Calculated properties

crystal & symmetry & method & static dielectric constant \\
\hline
Y3Na3Se5S & Cm, monoclinic & DFT (r2SCAN) & 13 \\